{"compound": "amorphous-phase GeS2", "system": "reaction Ge-S + NH3 → Ge-NH2 + H-S of one molecule with one Ge-S bond, at one 2.14 Å bond picked for a low transition state, with the attacked Ge bonded to 3 S, and the leaving S to 2 Ge at an angle of 100° to the bond", "method": "PBE0-D3(BJ) on r2SCAN+rVV10 geometries", "remark": "a learned potential made the glass", "calculated Γ-point band gap of the cell before the molecule is introduced [eV]": 2.79, "calculated Γ-point electronic gap of the cell in the initial state (molecule in place, not yet reacted) [eV]": 3.25}
{"compound": "zinc blende AsGa", "system": "(Zn_Ga–Vac_As) defect complex, charge -1, spin 1/2, about Cs symmetry", "method": "DD-PBE0 on HSE06 geometries", "remark": "this charge is never the stable one", "net spin magnetization summed over all As sites [electrons]": 0.36, "net spin magnetization summed over all Ga sites [electrons]": 0.64, "net spin magnetization summed over all Zn sites [electrons]": 0.01}